Relaxed structures from a DFT study of interstitial O near the interface of Al2O3 on Al0.25Ga0.75N(0001)

They can include metastable forms and reference structures, such as a clean host or a free molecule. Learned potentials proposed many of the starting structures, and made any amorphous part.

A periodic cell (Al71Ga56H4N75O80), relaxed in r2SCAN:
286
Lattice="11.4785 0 0 -0.4415 11.47 0 -0.3357 -0.4538 23.5157" pbc="T T T"
N 5.561 3.174 0.036
N 0.783 10.088 0.047
N 8.706 2.4 0.148
N 2.506 3.998 0.1
N 10.93 4.796 0.098
N 7.827 5.489 0.067
N 0.337 1.679 0.183
N 4.698 6.293 0.187
N 6.907 8.589 0.179
N 3.936 9.327 0.243
N 6.527 0.156 0.298
N 1.721 7.081 0.261
N 10.024 7.844 0.319
N 9.097 10.921 0.322
Al 5.155 1.441 0.697
Ga 2.165 2.175 0.702
Ga 10.463 3.008 0.738
Ga 7.331 3.716 0.684
Ga 4.294 4.468 0.737
Ga 2.548 10.617 0.741
Ga 1.2 5.256 0.785
Ga 9.556 5.999 0.801
Ga 6.524 6.76 0.774
Al 3.471 7.572 0.832
Ga 0.34 8.351 0.838
Ga 10.94 11.336 0.797
Al 8.268 0.719 0.876
Ga 8.651 9.093 0.894
Al 5.652 9.832 0.852
N 5.138 1.361 2.628
N 2.133 2.161 2.678
N 10.504 2.971 2.692
N 7.369 3.716 2.713
N 4.268 4.496 2.687
N 1.209 5.309 2.737
N 6.506 6.79 2.734
N 3.379 7.554 2.721
N 5.644 9.886 2.739
N 2.525 10.65 2.698
N 10.926 11.366 2.741
N 8.22 0.688 2.757
N 9.592 6.013 2.755
N 0.375 8.302 2.778
N 8.704 9.091 2.811
Ga 5.583 3.175 3.228
Al 6.479 0.182 3.325
Al 3.41 0.909 3.314
Ga 0.351 1.691 3.341
Ga 2.504 3.973 3.318
Ga 4.731 6.275 3.335
Ga 3.849 9.359 3.335
Ga 8.731 2.474 3.355
Ga 10.929 4.748 3.374
Ga 7.817 5.5 3.356
Al 1.663 7.043 3.363
Ga 10.053 7.81 3.368
Ga 6.934 8.574 3.402
Ga 0.785 10.108 3.386
Ga 9.141 10.893 3.394
N 5.15 3.107 5.113
N 6.5 0.184 5.227
N 3.313 0.816 5.224
N 0.328 1.694 5.298
N 8.89 2.46 5.305
N 2.418 3.979 5.268
N 10.895 4.715 5.342
N 7.852 5.596 5.309
N 4.784 6.31 5.297
N 1.652 7.036 5.265
N 10.034 7.871 5.32
N 3.826 9.38 5.289
N 0.791 10.106 5.332
N 9.143 10.85 5.346
N 6.977 8.554 5.354
Ga 8.262 0.71 5.935
Ga 5.061 1.296 5.906
Ga 2.094 2.17 5.934
Ga 4.151 4.561 5.869
Ga 9.641 6.091 5.929
Al 6.523 6.797 5.918
Ga 3.419 7.583 5.91
Ga 0.341 8.328 5.937
Al 8.72 9.098 5.93
Ga 5.625 9.859 5.906
Al 2.505 10.589 5.923
Ga 11.371 -0.091 5.958
Al 10.581 2.938 5.955
Ga 1.174 5.271 5.955
O 6.21 3.117 6.115
Ga 7.849 3.862 6.08
N 4.271 4.495 7.798
N 6.552 6.801 7.803
N 8.759 9.099 7.827
N 2.562 10.588 7.823
N -0.052 -0.055 7.919
N 8.292 0.72 7.893
N 5.133 1.4 7.851
N 2.076 2.218 7.915
N 10.549 2.897 7.87
N 1.263 5.224 7.929
N 9.655 6.039 7.871
N 3.443 7.616 7.862
N 0.361 8.314 7.885
N 5.591 9.868 7.855
N 7.622 3.751 8.009
Ga 5.705 3.231 8.29
Ga 4.771 6.287 8.405
Ga 6.967 8.618 8.443
Ga 6.505 0.19 8.5
Ga 3.394 0.903 8.523
Al 8.824 2.428 8.532
Al 2.59 3.959 8.475
Ga 10.924 4.721 8.52
Ga 7.891 5.577 8.535
Ga 1.691 7.049 8.508
Ga 10.078 7.811 8.521
Al 3.862 9.371 8.468
Ga 0.812 10.089 8.541
Ga 9.198 10.885 8.503
Al 0.362 1.678 8.551
N 5.634 3.269 10.3
N 4.783 6.277 10.323
N 8.816 2.431 10.405
N 2.672 3.974 10.384
N 6.948 8.696 10.378
N 3.865 9.409 10.365
N 9.228 10.876 10.449
N 6.472 0.2 10.458
N 3.378 0.883 10.488
N 0.327 1.675 10.501
N 10.891 4.692 10.492
N 7.834 5.553 10.464
N 1.706 7.026 10.482
N 10.078 7.761 10.466
N 0.863 10.042 10.506
Ga 7.424 3.704 10.887
Ga 1.257 5.195 10.892
Ga 5.144 1.529 10.991
Al 4.418 4.548 10.952
Ga 6.51 6.865 10.972
Ga 3.509 7.59 10.97
Ga 8.758 9.104 11.008
Al 5.604 9.907 10.988
Ga 8.287 0.657 11.094
Ga 2.106 2.226 11.07
Al 10.489 2.922 11.072
Al 2.566 10.595 11.116
Ga -0.048 -0.188 11.187
Ga 9.564 6.012 11.201
Ga 0.356 8.256 11.151
H 8.279 0.592 12.625
O 7.356 3.36 12.735
O 4.77 4.763 12.721
O 1.183 4.992 12.723
O 6.609 7.341 12.736
O 5.346 9.897 12.727
O 4.752 2.034 12.826
O 3.886 7.468 12.774
O 9.077 8.958 12.83
O 10.434 2.975 12.892
O 2.601 10.78 12.912
O 1.887 2.427 12.989
O 9.021 6.11 13.026
O -0.236 10.728 12.993
O 0.247 7.877 13.053
Al 5.713 3.392 13.603
Al 8.167 7.646 13.566
Al 8.775 2.861 13.747
Al 0.538 3.566 13.678
Al 5.328 8.284 13.697
Al 4.006 6.015 13.793
Al 0.853 6.375 13.784
Al 4.182 10.73 13.825
Al 3.343 2.173 13.973
Al 10.584 9.194 13.953
Al 1.152 11.163 14.186
O 8.699 1.289 14.616
O -0.347 5.355 14.601
O 2.422 6.169 14.652
O 5.553 0.404 14.806
O 4.154 3.56 14.824
Al 9.351 5.707 14.806
O 6.972 8.562 14.76
O 5.111 6.764 14.916
O 4.252 9.303 14.863
O 3.107 0.703 14.991
O 9.613 7.607 14.995
O 0.448 0.811 15.055
O 6.694 2.919 15.075
O 9.037 3.956 15.058
O 0.758 9.658 15.123
O 9.483 10.199 15.12
Al 10.175 0.453 15.252
Al 7.052 1.093 15.427
O 0.883 3.362 15.411
O 7.536 5.857 15.53
Al 8.009 9.55 15.845
Al 6.515 7.235 16.012
Al 7.502 4.142 16.176
Al 4.515 0.762 16.344
Al -0.1 4.748 16.334
Al 2.366 6.359 16.418
O 7.269 11.018 16.406
Al 0.561 1.934 16.55
Al 4.352 3.874 16.571
Al 4.034 9.036 16.554
O 2.52 8.108 16.732
O 10.315 1.286 16.777
O 9.758 5.697 16.82
Al 0.994 9.119 16.772
O 0.751 6.152 16.88
Al 9.652 7.48 16.908
O 6.151 1.349 17.029
O 7.992 8.178 16.985
O 3.815 2.278 17.116
O 5.931 4.428 17.219
O 5.312 7.95 17.219
O 3.271 5.12 17.288
O 10.812 8.784 17.301
O 3.952 10.669 17.29
O -0.207 3.416 17.548
O 8.487 3.708 17.663
Al 7.158 0.298 17.927
Al 9.609 2.389 17.945
O 1.516 1.329 17.989
O 1.57 9.813 18.361
O 8.481 1.115 18.647
Al 9.073 5.252 18.553
Al 3.256 2.237 18.793
O 9.721 7.126 18.865
Al 5.063 7.583 18.939
Al 5.883 4.547 19.04
Al 10.268 9.212 18.973
Al 1.514 -0.081 19.095
O 5.895 10.711 19.082
O 2.097 3.595 19.204
Al 2.918 5.224 19.234
O 8.673 10.027 19.204
Al 4.079 10.575 19.208
O -0.64 10.927 19.172
Al 0.27 3.368 19.331
O 4.643 5.921 19.302
O 3.739 8.734 19.256
O 1.68 6.567 19.357
O 3.395 0.532 19.465
O 10.553 2.064 19.476
O 4.781 3.192 19.516
O 10.633 4.847 19.496
Al 1.942 8.371 19.52
Al 9.838 0.395 19.559
O 7.518 5.127 19.566
Al -0.187 6.58 19.691
Al 7.099 9.605 19.714
O 6.494 8.009 19.797
O 0.114 8.437 19.95
O 1.571 -0.344 21.008
O 6.695 1.985 21.212
O 0.53 3.526 21.209
O 3.029 5.04 21.164
O 3.976 10.532 21.182
O 9.279 0.528 21.286
O 2.041 8.59 21.34
O 3.393 2.206 21.419
Al 5.209 2.85 21.399
O 5.779 4.673 21.414
Al 3.17 0.377 21.533
O 8.913 3.762 21.462
Al 7.573 5.042 21.504
O 10.807 6.292 21.454
O 7.216 9.676 21.488
O 8.003 6.836 21.602
O 4.812 7.559 21.583
O 10 9.195 21.608
Al 0.46 9.516 21.615
Al 2.222 3.555 21.736
Al 10.573 4.465 21.696
Al 6.611 7.99 21.747
Al 8.313 2.034 21.764
Al 4.455 5.813 21.835
Al 3.662 8.924 21.895
Al 9.612 7.458 22.008
Al 8.729 10.394 22.019
H -0.008 1.201 22.677
H 6.233 -0.324 22.789
H 1.352 6.652 22.756
N 3.136 0.425 23.508

A periodic cell (Al71Ga56H4N75O80, charge +1, net moment 1 μB), relaxed in r2SCAN:
286
Lattice="11.4785 0 0 -0.4415 11.47 0 -0.3357 -0.4538 23.5157" pbc="T T T"
N 8.725 2.407 0.146
N 2.5 3.995 0.103
N 10.938 4.8 0.103
N 7.839 5.494 0.063
N 0.793 10.087 0.053
N 0.349 1.675 0.185
N 4.712 6.286 0.203
N 6.917 8.587 0.195
N 6.539 0.17 0.325
N 1.737 7.082 0.273
N 10.036 7.847 0.319
N 3.948 9.329 0.253
N 9.104 10.927 0.337
Ga 7.282 3.703 0.509
Al 5.144 1.441 0.69
Ga 2.177 2.173 0.701
Ga 10.488 3.012 0.721
Ga 4.284 4.465 0.737
Ga 2.555 10.613 0.744
Ga 1.208 5.26 0.787
Ga 9.568 6.005 0.794
Ga 6.538 6.752 0.782
Al 3.489 7.573 0.841
Ga 0.354 8.351 0.836
Ga 10.954 11.332 0.796
Al 8.284 0.734 0.88
Ga 8.663 9.089 0.894
Al 5.663 9.836 0.856
N 6.91 3.58 2.432
N 5.107 1.315 2.647
N 2.178 2.159 2.688
N 10.633 2.961 2.695
N 4.194 4.525 2.702
N 1.21 5.326 2.747
N 9.676 6.077 2.75
N 3.411 7.56 2.733
N 5.668 9.905 2.749
N 2.537 10.64 2.71
N 10.953 11.363 2.749
N 8.261 0.708 2.785
N 6.537 6.788 2.751
N 0.416 8.318 2.781
N 8.726 9.088 2.818
Al 6.496 0.199 3.338
Al 3.412 0.88 3.331
Ga 5.316 3.112 3.321
Ga 2.469 3.989 3.34
Ga 3.871 9.363 3.342
Ga 0.435 1.666 3.352
Ga 8.988 2.36 3.398
N 7.805 3.807 3.437
Ga 10.95 4.767 3.381
Ga 4.751 6.274 3.355
Al 1.691 7.051 3.369
Ga 10.116 7.85 3.383
Ga 6.945 8.598 3.41
Ga 0.813 10.105 3.397
Ga 9.18 10.867 3.39
Ga 7.963 5.728 3.484
N 6.536 0.21 5.24
N 5.56 3.204 5.243
N 3.403 0.884 5.252
N 0.334 1.71 5.313
N 2.517 3.978 5.294
N 10.908 4.695 5.345
N 4.802 6.321 5.314
N 1.667 7.036 5.271
N 10.06 7.854 5.337
N 3.845 9.394 5.297
N 0.834 10.127 5.344
N 9.19 10.833 5.346
O 8.943 2.369 5.394
N 7.847 5.673 5.404
N 6.989 8.596 5.362
Ga 7.349 3.814 5.702
Ga 5.161 1.426 5.919
Ga 4.284 4.528 5.9
Ga 3.43 7.587 5.92
Al 8.748 9.077 5.943
Ga 5.626 9.881 5.923
Al 2.554 10.628 5.936
Ga -0.069 -0.089 5.978
Ga 8.281 0.572 5.984
Ga 2.117 2.187 5.957
Al 10.592 2.957 6.001
Ga 1.218 5.263 5.962
Ga 9.649 6.06 5.978
Al 6.513 6.861 5.953
Ga 0.365 8.335 5.953
N 7.456 3.694 7.731
N 4.274 4.503 7.83
N 6.527 6.827 7.824
N 8.763 9.103 7.834
N 2.575 10.611 7.832
N -0.048 -0.049 7.928
N 8.296 0.706 7.893
N 5.166 1.448 7.854
N 2.067 2.23 7.928
N 10.518 2.907 7.872
N 1.26 5.229 7.93
N 9.643 6.022 7.897
N 3.436 7.631 7.869
N 0.357 8.321 7.896
N 5.592 9.887 7.866
Al 8.748 2.468 8.436
Ga 5.656 3.247 8.405
Ga 7.843 5.513 8.431
Ga 4.757 6.307 8.428
Ga 6.5 0.199 8.522
Ga 3.403 0.925 8.525
Al 2.582 3.971 8.491
Ga 10.924 4.728 8.536
Ga 1.687 7.058 8.521
Ga 10.07 7.805 8.535
Ga 6.971 8.631 8.462
Al 3.863 9.383 8.482
Ga 9.214 10.881 8.526
Al 0.346 1.685 8.566
Ga 0.821 10.096 8.555
N 8.78 2.482 10.32
N 5.62 3.279 10.348
N 4.771 6.284 10.339
N 2.663 3.982 10.394
N 7.819 5.534 10.39
N 6.947 8.706 10.386
N 3.864 9.419 10.375
N 6.469 0.212 10.473
N 3.375 0.895 10.487
N 0.31 1.684 10.502
N 10.888 4.699 10.491
N 1.7 7.034 10.489
N 10.069 7.768 10.471
N 0.858 10.049 10.513
N 9.221 10.89 10.46
Ga 7.413 3.723 10.918
Ga 1.249 5.204 10.905
Ga 5.131 1.528 11.029
Al 10.46 2.932 11.049
Al 4.396 4.564 10.983
Ga 6.513 6.863 10.955
Ga 3.502 7.602 10.987
Ga 8.752 9.114 11.021
Al 5.604 9.911 11.002
Ga 8.289 0.702 11.062
Ga 2.091 2.234 11.08
Al 2.562 10.603 11.123
Ga -0.052 -0.18 11.203
Ga 9.542 6.01 11.173
Ga 0.348 8.261 11.164
H 8.339 0.734 12.594
O 7.342 3.365 12.745
O 4.754 4.766 12.742
O 1.178 4.991 12.729
O 6.608 7.334 12.723
O 5.35 9.901 12.738
O 4.737 2.036 12.842
O 3.878 7.475 12.785
O 9.072 8.961 12.836
O 10.407 2.973 12.87
O 2.599 10.786 12.916
O 1.871 2.425 12.993
O 9.007 6.1 13
O -0.24 10.726 12.998
O 0.241 7.875 13.056
Al 5.697 3.393 13.626
Al 8.163 7.639 13.562
Al 0.511 3.569 13.677
Al 5.331 8.28 13.701
Al 8.762 2.839 13.75
Al 3.994 6.023 13.806
Al 0.844 6.372 13.793
Al 4.177 10.724 13.836
Al 3.322 2.172 13.989
Al 10.58 9.189 13.962
Al 1.145 11.161 14.198
O 8.688 1.27 14.626
O -0.359 5.338 14.592
O 2.413 6.167 14.66
O 5.541 0.403 14.814
O 4.146 3.551 14.838
Al 9.338 5.691 14.79
O 6.97 8.552 14.756
O 5.11 6.763 14.919
O 4.25 9.296 14.867
O 3.092 0.7 15.003
O 9.609 7.588 14.983
O 0.436 0.801 15.067
O 6.69 2.909 15.081
O 9.033 3.941 15.055
O 0.753 9.649 15.123
O 9.477 10.185 15.13
Al 10.165 0.439 15.267
Al 7.042 1.083 15.438
O 0.866 3.352 15.409
O 7.53 5.844 15.517
Al 7.999 9.541 15.85
Al 6.515 7.224 16.013
Al 7.499 4.133 16.178
Al -0.113 4.738 16.333
Al 4.506 0.757 16.355
Al 2.357 6.352 16.427
O 7.259 11.007 16.415
Al 0.55 1.928 16.557
Al 4.344 3.867 16.583
Al 4.034 9.026 16.556
O 2.519 8.1 16.738
O 10.306 1.276 16.79
O 9.749 5.686 16.818
Al 0.994 9.11 16.773
O 0.737 6.146 16.874
Al 9.653 7.468 16.899
O 6.144 1.344 17.038
O 7.991 8.162 16.981
O 3.808 2.273 17.13
O 5.926 4.426 17.221
O 5.314 7.943 17.223
O 3.265 5.117 17.298
O 10.81 8.772 17.295
O 3.951 10.659 17.294
O -0.215 3.41 17.553
O 8.48 3.702 17.668
Al 7.15 0.291 17.935
O 1.508 1.333 18.003
Al 9.599 2.382 17.954
O 1.568 9.804 18.362
Al 9.076 5.249 18.548
O 8.472 1.108 18.66
Al 3.242 2.228 18.805
O 9.723 7.118 18.864
Al 5.065 7.579 18.942
Al 5.881 4.545 19.039
Al 10.267 9.202 18.965
Al 1.51 -0.089 19.094
O 5.892 10.708 19.095
O 2.093 3.597 19.214
Al 2.916 5.223 19.239
O 8.672 10.016 19.215
Al 4.076 10.566 19.208
O -0.642 10.919 19.162
Al 0.266 3.358 19.332
O 4.642 5.917 19.311
O 3.74 8.726 19.268
O 1.678 6.564 19.359
O 3.39 0.516 19.463
O 10.543 2.059 19.485
O 4.782 3.186 19.523
O 10.631 4.841 19.506
Al 1.941 8.366 19.523
Al 9.838 0.383 19.555
O 7.519 5.131 19.562
Al -0.186 6.576 19.689
Al 7.096 9.604 19.727
O 6.489 8.009 19.812
O 0.111 8.434 19.955
O 1.562 -0.352 21.009
O 6.703 2.001 21.235
O 0.523 3.516 21.215
O 3.032 5.036 21.177
O 3.975 10.53 21.192
O 9.288 0.521 21.29
O 2.04 8.583 21.348
O 3.36 2.192 21.391
Al 5.191 2.841 21.383
O 5.787 4.674 21.417
Al 3.161 0.368 21.524
O 8.917 3.768 21.462
Al 7.579 5.052 21.475
O 10.814 6.293 21.459
O 7.217 9.676 21.504
O 8.009 6.841 21.604
O 4.815 7.555 21.605
O 10.006 9.198 21.624
Al 0.46 9.51 21.613
Al 8.337 2.032 21.739
Al 2.215 3.549 21.73
Al 10.577 4.47 21.686
Al 4.462 5.808 21.841
Al 6.613 7.988 21.753
Al 3.663 8.92 21.897
Al 9.62 7.461 22.005
Al 8.733 10.392 22.027
H 0.016 1.189 22.678
H 6.253 -0.307 22.815
H 1.373 6.653 22.767
N 3.133 0.418 23.51
N 5.168 2.706 23.478

A periodic cell (Al71Ga56H4N75O80, charge +2, net moment 2 μB), relaxed in r2SCAN:
286
Lattice="11.4785 0 0 -0.4415 11.47 0 -0.3357 -0.4538 23.5157" pbc="T T T"
N 7.832 5.495 0.049
N 8.723 2.404 0.116
N 2.498 3.994 0.102
N 10.932 4.8 0.103
N 0.788 10.086 0.055
N 0.34 1.679 0.19
N 4.709 6.285 0.198
N 6.915 8.587 0.193
N 6.532 0.172 0.321
Ga 7.263 3.69 0.307
N 1.733 7.081 0.271
N 10.03 7.841 0.323
N 3.945 9.329 0.251
N 9.101 10.927 0.334
Al 5.135 1.439 0.672
Ga 2.169 2.174 0.695
Ga 10.477 3.016 0.715
Ga 4.28 4.468 0.721
Ga 2.55 10.611 0.738
Ga 1.206 5.26 0.779
Ga 9.561 5.999 0.788
Ga 6.531 6.753 0.767
Al 3.486 7.574 0.832
Ga 0.35 8.35 0.832
Al 5.659 9.835 0.849
Ga 10.951 11.332 0.791
Al 8.278 0.733 0.861
Ga 8.661 9.089 0.888
N 6.921 3.581 2.299
N 5.121 1.338 2.648
N 2.176 2.163 2.688
N 10.613 2.966 2.705
N 4.231 4.514 2.702
N 1.222 5.322 2.744
N 6.531 6.799 2.744
N 3.411 7.557 2.728
N 5.664 9.908 2.744
N 2.541 10.646 2.709
N 10.951 11.367 2.747
N 8.253 0.705 2.778
N 9.671 6.07 2.758
N 0.416 8.318 2.78
N 8.725 9.087 2.816
N 7.866 3.849 3.1
Al 6.493 0.191 3.337
Al 3.412 0.885 3.328
Ga 5.33 3.109 3.336
Ga 2.483 3.986 3.335
Ga 3.868 9.361 3.339
Ga 0.433 1.667 3.352
Ga 8.993 2.321 3.408
Ga 10.964 4.771 3.385
Ga 4.749 6.282 3.354
Al 1.693 7.052 3.368
Ga 10.119 7.853 3.381
Ga 6.942 8.609 3.405
Ga 0.815 10.108 3.394
Ga 9.184 10.861 3.386
Ga 7.95 5.773 3.483
N 6.535 0.2 5.238
N 3.413 0.895 5.249
N 5.652 3.211 5.241
N 0.317 1.717 5.312
N 2.542 3.974 5.29
N 10.92 4.699 5.346
N 4.808 6.316 5.311
N 1.671 7.035 5.269
N 10.053 7.849 5.335
N 3.846 9.391 5.293
N 0.834 10.13 5.342
N 9.184 10.844 5.343
O 8.874 2.448 5.374
N 7.841 5.6 5.385
N 6.996 8.577 5.358
Ga 5.172 1.421 5.925
Ga 7.359 3.814 5.919
Ga 4.305 4.525 5.903
Ga 3.431 7.585 5.923
Al 8.748 9.078 5.946
Ga 5.626 9.866 5.926
Al 2.558 10.63 5.935
Ga -0.069 -0.088 5.982
Ga 8.268 0.562 5.995
Ga 2.114 2.189 5.96
Al 10.584 2.97 6.003
Ga 1.236 5.263 5.965
Ga 9.656 6.053 5.979
Al 6.518 6.844 5.953
Ga 0.367 8.333 5.953
N 7.457 3.696 7.833
N 4.282 4.495 7.829
N 6.538 6.817 7.82
N 8.764 9.103 7.833
N 2.578 10.61 7.829
N -0.047 -0.049 7.928
N 8.297 0.711 7.895
N 5.17 1.451 7.855
N 2.067 2.229 7.925
N 10.509 2.906 7.872
N 1.263 5.226 7.929
N 9.639 6.019 7.895
N 3.442 7.626 7.868
N 0.36 8.319 7.893
N 5.596 9.884 7.865
Ga 4.762 6.305 8.436
Ga 6.499 0.194 8.532
Ga 3.401 0.921 8.53
Al 8.762 2.453 8.482
Ga 5.635 3.237 8.455
Al 2.583 3.97 8.495
Ga 10.927 4.728 8.543
Ga 7.854 5.536 8.486
Ga 1.69 7.057 8.526
Ga 10.075 7.806 8.539
Ga 6.974 8.629 8.467
Al 3.864 9.38 8.486
Ga 9.217 10.878 8.534
Al 0.347 1.684 8.571
Ga 0.824 10.095 8.558
N 4.774 6.28 10.343
N 8.784 2.471 10.351
N 5.618 3.274 10.376
N 2.665 3.98 10.396
N 7.822 5.535 10.42
N 6.948 8.701 10.388
N 3.865 9.416 10.374
N 6.469 0.209 10.476
N 3.376 0.893 10.488
N 0.312 1.683 10.503
N 10.889 4.696 10.494
N 1.702 7.032 10.488
N 10.071 7.765 10.471
N 0.859 10.048 10.512
N 9.222 10.887 10.463
Ga 7.416 3.719 10.94
Ga 1.252 5.203 10.911
Ga 5.13 1.519 11.049
Al 4.393 4.564 11
Ga 6.51 6.864 10.975
Ga 3.503 7.601 10.992
Ga 8.754 9.11 11.028
Al 5.603 9.907 11.008
Ga 8.287 0.688 11.085
Ga 2.093 2.232 11.088
Al 10.467 2.93 11.066
Al 2.562 10.601 11.127
Ga -0.05 -0.182 11.209
Ga 9.551 6.012 11.193
Ga 0.351 8.26 11.168
H 8.321 0.693 12.616
O 1.18 4.992 12.732
O 6.609 7.338 12.734
O 5.348 9.903 12.74
O 7.344 3.359 12.759
O 4.758 4.768 12.751
O 3.881 7.473 12.787
O 9.074 8.958 12.839
O 4.735 2.033 12.851
O 10.411 2.974 12.882
O 2.599 10.786 12.915
O 1.87 2.425 12.996
O 9.009 6.099 13.009
O -0.24 10.727 13
O 0.242 7.873 13.056
Al 5.695 3.391 13.637
Al 8.165 7.64 13.574
Al 0.514 3.573 13.687
Al 5.331 8.285 13.709
Al 8.766 2.842 13.764
Al 3.995 6.026 13.814
Al 0.847 6.374 13.797
Al 4.174 10.727 13.839
Al 3.318 2.17 13.996
Al 10.582 9.189 13.968
Al 1.145 11.16 14.201
O 8.69 1.272 14.632
O -0.354 5.337 14.596
O 2.413 6.167 14.664
O 5.543 0.403 14.817
O 4.144 3.55 14.839
Al 9.342 5.691 14.798
O 6.969 8.556 14.763
O 5.11 6.767 14.926
O 4.246 9.298 14.868
O 3.092 0.693 15.003
O 9.612 7.589 14.986
O 0.436 0.798 15.075
O 6.69 2.91 15.088
O 9.036 3.943 15.066
O 0.752 9.645 15.122
O 9.476 10.185 15.133
Al 10.164 0.437 15.275
Al 7.042 1.085 15.442
O 0.871 3.35 15.417
O 7.533 5.849 15.52
Al 7.997 9.546 15.856
Al 6.516 7.227 16.018
Al 7.498 4.137 16.18
Al -0.109 4.738 16.337
Al 4.508 0.755 16.356
Al 2.357 6.352 16.431
O 7.261 11.013 16.423
Al 0.546 1.928 16.561
Al 4.34 3.865 16.583
Al 4.034 9.026 16.556
O 2.521 8.098 16.743
O 10.304 1.27 16.802
O 9.753 5.689 16.82
Al 0.996 9.108 16.772
O 0.74 6.143 16.884
Al 9.653 7.472 16.896
O 6.14 1.347 17.041
O 7.992 8.165 16.986
O 3.801 2.27 17.124
O 5.921 4.431 17.215
O 5.314 7.947 17.228
O 3.264 5.114 17.303
O 10.813 8.77 17.295
O 3.952 10.658 17.296
O -0.222 3.41 17.557
O 8.476 3.706 17.673
Al 7.145 0.296 17.939
O 1.508 1.34 18.014
Al 9.593 2.386 17.955
O 1.57 9.803 18.362
Al 9.079 5.255 18.542
O 8.463 1.114 18.671
Al 3.212 2.219 18.788
O 9.723 7.12 18.867
Al 5.062 7.582 18.944
Al 5.875 4.552 19.024
Al 10.267 9.199 18.96
Al 1.51 -0.094 19.094
O 5.89 10.712 19.1
O 2.085 3.6 19.218
Al 2.911 5.224 19.234
O 8.674 10.017 19.217
Al 4.075 10.566 19.204
O -0.641 10.916 19.152
Al 0.26 3.356 19.333
O 4.638 5.92 19.318
O 3.74 8.729 19.28
O 1.677 6.566 19.363
Al 9.84 0.376 19.54
O 3.385 0.513 19.463
O 10.534 2.06 19.49
O 4.777 3.188 19.511
O 10.629 4.843 19.515
O 7.513 5.142 19.548
Al 1.94 8.367 19.523
Al -0.184 6.58 19.688
Al 7.095 9.605 19.722
O 6.487 8.01 19.814
O 0.109 8.437 19.957
O 1.555 -0.353 21.01
O 0.516 3.511 21.22
O 3.029 5.032 21.177
O 3.975 10.536 21.198
O 9.297 0.513 21.279
O 6.711 2.042 21.256
Al 5.168 2.846 21.339
O 3.348 2.189 21.38
O 5.787 4.677 21.412
Al 7.579 5.066 21.435
O 2.037 8.583 21.351
Al 3.154 0.367 21.515
O 8.917 3.778 21.451
O 10.819 6.297 21.462
O 7.214 9.68 21.503
O 8.01 6.845 21.6
O 4.815 7.558 21.608
O 10.007 9.195 21.63
Al 0.457 9.508 21.609
Al 8.365 2.03 21.693
Al 2.209 3.547 21.722
Al 10.577 4.478 21.674
Al 6.611 7.992 21.746
Al 4.459 5.811 21.827
Al 3.662 8.923 21.89
Al 9.621 7.461 22.004
Al 8.734 10.389 22.02
H 0.006 1.195 22.682
H 6.242 -0.314 22.81
H 1.369 6.654 22.764
N 5.137 2.699 23.441
N 3.124 0.419 23.511
